Computed values

With optB88-vdW, we obtain for ZB InP (-2.25% uniaxial strain parallel to [110]) a calculated band gap of 0.2 eV. As measured, unstrained InP (cubic (-43m), F-43m) has a band gap of 1.35 eV. Calculations on ZrMn6Al3As3 in P-6m2, hexagonal (+4.5% biaxial strain parallel to (0001)) with PBEsol yield a calculated band gap of 0.0 eV. With rVV10, we obtain for FePS3 in C2/m, monoclinic (remark: not the ground state) a calculated band gap of 0.3 eV. With r2SCAN, we obtain for Nb3AsP2 in C2, monoclinic (+2.4% biaxial strain parallel to (100)) a calculated band gap of 0.0 eV. Calculations on clinoenstatite (MgSiO3) in P21/c with HSE06@PBE yield a calculated band gap of 6.5 eV. In experiments on MgSiO3 (enstatite, Pbca), the band gap is 8.8 eV (300 K, normal-incidence specular reflectance). Calculations on Ga3Sc2Sb5 in Imm2 (on the lattice of Ga3Al2Sb5) with PBEsol yield a calculated band gap of 0.3 eV. With PBE+D3, we obtain for sinoite (Si2N2O) (at a pressure of 15 GPa) a calculated band gap of 6.0 eV. With HSE06@PBE, we obtain for θ-Al2O3 in C2/m (+0.8% uniaxial strain along [010]) a calculated band gap of 6.7 eV. Measurements on unstrained Al2O3 (θ, C2/m) find a band gap of 7.4 eV.